Simulation summary

## Na1 S2 Tl1 Zn1 (C2/m), fixed NaTlCdS₂ cell
PBEsol results
remark: without LO-TO splitting
highest phonon wavenumber at q = 0 (without LO–TO splitting): 270 cm-1

## Ta5Pt (C2/m), +0.75% biaxial strain in the (100) plane
PBEsol results
remark: without LO-TO splitting
highest phonon wavenumber at q = 0 (without LO–TO splitting): 184 cm-1

## At3 Ga2 (I4₁/amd), (110) biaxial strain, ε = +0.75%
r2SCAN results
remark: without LO-TO splitting
highest phonon wavenumber at q = 0 (without LO–TO splitting): 106 cm-1

## NaGaSTe (Cc), on the lattice of AgGaSTe
r2SCAN results
remark: without LO-TO splitting
highest phonon wavenumber at q = 0 (without LO–TO splitting): 364 cm-1

## Nb3 Zr4 (I4/mmm)
PET-OMat-S (machine-learned potential) results
remark: without LO-TO splitting
highest phonon wavenumber at q = 0 (without LO–TO splitting): 172 cm-1

## BiAsO4 (I41/a), -0.5% biaxial strain in the (110) plane
PBEsol results
remark: without LO-TO splitting
highest phonon wavenumber at q = 0 (without LO–TO splitting): 780 cm-1

## L21 TiCu₂Al, (001) biaxial strain, ε = -1.6%
HISS results
remark: without LO-TO splitting
highest phonon wavenumber at q = 0 (without LO–TO splitting): 313 cm-1

## Al4 P3 Sc1 Se3 (Pmm2)
PBEsol results
remark: without LO-TO splitting
highest phonon wavenumber at q = 0 (without LO–TO splitting): 429 cm-1